Simulation summary

Task: estimate the r2SCAN+rVV10 result for an m-ZrO2 (010) slab in vacuum (P21/c, 6 cation layers) (4 H2O(ads) per side per cell, cell area 27 Å²) (remark: not checked against measurements; some molecules are loosely bound and turn easily; sensitive to the arrangement of H; the k-mesh can miss a band edge).
Answer: electron affinity measured from the bulk E_C to the mean of the two surface vacuum levels 2.72 eV